With HSE06, we obtain for GdHfTaO₆ in Pna2₁ (remark: the magnetic order is undecided) a net spin moment of 0.00 μB per atom.
With B3LYP, we obtain for Pt₇RhO₁₅F in P3₁ a net spin moment of 0.00 μB per atom.